DFT results

With r2SCAN+rVV10, we obtain for Nb4Cr in R-3m a density of states within about 0.2 eV of the Fermi level of 1.062 states/eV per atom.
With PBEsol, we obtain for Mo3 Ru4 V1 in P-6m2 a density of states within about 0.2 eV of the Fermi level of 1.107 states/eV per atom, a spin polarisation near the Fermi level of -2.42 % and a largest spin moment on one atom of 0.556 μB.
With LDA, we obtain for B2 FeSi a density of states within about 0.2 eV of the Fermi level of 0.356 states/eV per atom and a mean Fermi velocity of 1.952 10⁵ m/s.
Calculations on ordered ScSe0.5S0.5 in R-3m with r2SCAN yield a density of states within about 0.2 eV of the Fermi level of 0.488 states/eV per atom and a mean Fermi velocity of 4.058 10⁵ m/s.
Calculations on Cu1 Nb2 O1 S5 in P1 (uniaxial [010] strain of +4.5%) with PBEsol yield a density of states within about 0.2 eV of the Fermi level of 0.320 states/eV per atom, an energy relative to the unstrained cell of 6.544 meV/atom and a uniaxial stress, positive in tension of 2.256 GPa.
With LDA, we obtain for C2 Hf1 Nb1 in R-3m (under biaxial strain of +3% in the (11-20) plane) (remark: doubtful: the average over energy may be far from the value at the Fermi level itself, and can even change the other way) a density of states within about 0.2 eV of the Fermi level of 0.330 states/eV per atom.
Calculations on Sc3ZnAl3Ge2 in P-62m with PBEsol yield a density of states within about 0.2 eV of the Fermi level of 0.504 states/eV per atom, a shear modulus (Hill average) of 59.75 GPa, a Young's modulus (Hill average) of 148.2 GPa, an elastic constant C11 of 167.9 GPa, an elastic constant C12 of 61.87 GPa and an elastic constant C13 of 58.57 GPa.
With r2SCAN, we obtain for ordered Hf0.5Zr0.5Rh3 in P4/mmm a density of states within about 0.2 eV of the Fermi level of 0.783 states/eV per atom.
Calculations on Se1 V1 in P6_3/mmc ((0001)-plane biaxial strain: -2.4%, cell clamped out of plane) with LDA+SOC (remark: not the ground state) yield a density of states within about 0.2 eV of the Fermi level of 1.336 states/eV per atom, a largest spin moment on one atom of 1.913 μB and a largest orbital moment on one atom, in size of 0.041 μB.
With optB88-vdW, we obtain for WRh in Pmma (+2.4% biaxial strain in the (010) plane) a density of states within about 0.2 eV of the Fermi level of 0.786 states/eV per atom and a mean Fermi velocity of 5.040 10⁵ m/s.
With WC, we obtain for Ga2 La1 Ti2 in I4/mmm (same cell size and shape as LaSc2Ga2) a density of states within about 0.2 eV of the Fermi level of 1.072 states/eV per atom, a spin polarisation near the Fermi level of 16.69 % and a largest spin moment on one atom of 0.757 μB.
Calculations on Al1 Cu1 Ir2 in Fm-3m with HSE06 yield a density of states within about 0.2 eV of the Fermi level of 0.510 states/eV per atom, a mean Fermi velocity of 7.007 10⁵ m/s, a shear modulus (Hill average) of 118.9 GPa, a Young's modulus (Hill average) of 308.0 GPa, a Poisson's ratio (Hill average) of 0.295 and a longitudinal speed of sound in a polycrystal of 5.220 km/s.
Calculations on Al1 O1 Sc3 in Cmmm with WC yield a density of states within about 0.2 eV of the Fermi level of 0.544 states/eV per atom.
Calculations on Nb6 Pd1 W1 in I4/mmm with LDA yield a density of states within about 0.2 eV of the Fermi level of 0.761 states/eV per atom.
With optB88-vdW, we obtain for Hf1 Si6 V2 in C222 a density of states within about 0.2 eV of the Fermi level of 0.320 states/eV per atom.
Calculations on Cu1 Ni4 Ta1 in F-43m with r2SCAN+SOC yield a density of states within about 0.2 eV of the Fermi level of 0.649 states/eV per atom.
With PBEsol, we obtain for C1 Ta2 Zr1 in P6_3/mmc a density of states within about 0.2 eV of the Fermi level of 1.018 states/eV per atom.
Calculations on Co1 Ir1 Mg1 Zr1 in F-43m with MS2 yield a density of states within about 0.2 eV of the Fermi level of 0.225 states/eV per atom and a mean Fermi velocity of 2.990 10⁵ m/s.
Calculations on Ga2 In1 Zn1 in P4/mmm with r2SCAN yield a density of states within about 0.2 eV of the Fermi level of 0.381 states/eV per atom.
Calculations on Ag3ZnAl6 in P-3m1 with optB86b-vdW (remark: doubtful) yield a density of states within about 0.2 eV of the Fermi level of 0.312 states/eV per atom.
With PBEsol, we obtain for Hf3TiCN3 in P4/mmm (on the lattice of Hf3ZrCN3) a density of states within about 0.2 eV of the Fermi level of 0.331 states/eV per atom.
With HSE06, we obtain for Ti4Fe in I4/m a density of states within about 0.2 eV of the Fermi level of 0.858 states/eV per atom.
Calculations on HfSeTe in P3m1 (at 6 GPa) with r2SCAN+D3(BJ)-ATM+SOC yield a density of states within about 0.2 eV of the Fermi level of 0.226 states/eV per atom.
Calculations on ordered WGe0.5Si1.5 in Amm2 with r2SCAN yield a density of states within about 0.2 eV of the Fermi level of 0.082 states/eV per atom, a Drude plasma energy (mean over directions) of 2.646 eV and a resistivity times mean free path, ρλ (mean over directions) of 53.09 10⁻¹⁶ Ω m².